First-principles data

GeO2 in Fdd2, No. 43 / DFT (r2SCAN) / mass density: 3.79 g/cm^3 / formation energy ΔE_cp relative to the most competing phases: 128 meV atom⁻¹ / cohesive energy of the solid: 4.88 eV atom⁻¹; vs measured: GeO2 (amorphous, vitreous): density = 3.637 g/cm³ (298 K); GeO2 (tetragonal, P42/mnm): cohesive energy = 4.9919 eV per atom (0 K)
Ti3WMo2B4 in Amm2 / DFT (r2SCAN) / ρ(300 K): 16 μΩ-cm
Li4Fe(As3O9)2·4H2O in P-1, No. 2 / r2SCAN+U / volume per atom: 11 Å^3/atom
ZnBeTe2 in P-4m2, No. 115 / r2SCANh / heat of formation: -0.5 eV atom⁻¹
In2AlBi3 in I-4m2, temperature: 300, mass of: Bi, mass: 121.8 / Boltzmann equation in r2SCAN+rVV10, with Bi's mass set to 121.8 (remark: without scattering by electrons; metallic, and in good metals electrons carry most of the heat; the lattice part leaves out scattering by electrons, so may be too high) / average lattice thermal conductivity at room temperature (BTE, r2SCAN) with the atomic mass of one element changed: 4.17 W/mK / lattice thermal conductivity along the most conductive direction at room temperature (BTE, r2SCAN, atomic mass of one element changed): 4.73 W/mK / minimum over directions of the lattice thermal conductivity κ_l at room temperature from r2SCAN Boltzmann transport with mass substitution on one element: 3.03 W/mK / lattice thermal conductivity anisotropy κ_max/κ_min at room temperature with one element's mass changed (BTE, r2SCAN): 1.56 / direction-averaged κ_L at room temperature without isotope scattering (r2SCAN phonon BTE, modified atomic mass for one element): 4.17 W/mK / lattice thermal conductivity along the a axis at room temperature from the Boltzmann transport equation in r2SCAN with the atomic mass of one element changed: 4.73 W/mK
MgCdGe2P4 in I-4 / DFT (r2SCAN) / lattice thermal conductivity κ_a at room temperature from r2SCAN BTE calculations: 13.74 W/mK / lattice thermal conductivity along the b axis at room temperature (BTE, r2SCAN): 13.74 W/mK / c-axis phonon thermal conductivity κ_ph at room temperature (Boltzmann transport equation, r²SCAN meta-GGA): 13.06 W/mK / Λ_50 at room temperature (phonon BTE, r2SCAN): 290.8 nm / Tr(κ_L)/3 of the isotopically pure material at room temperature (BTE, r2SCAN functional): 14.16 W/mK / r2SCAN BTE 4ph share of heat-carrying phonon scattering at room temperature: 9.2 %
LaMnSbO6 in P312 / DFT (r2SCAN) (remark: the magnetic order is undecided) / net magnetic moment μ: 0.3 Bohr magnetons per atom
ordered Mg0.5Cd0.5Se in Pna2_1, No. 33, temperature: 300 / derived from AMSET without the carriers' screening of phonons (r2SCAN's bands fitted to HSE06's, with spin-orbit coupling), and from the phonons' Boltzmann equation (r2SCAN+rVV10) / maximum p-type thermoelectric figure of merit at room temperature (calculated κ_L): 0.0255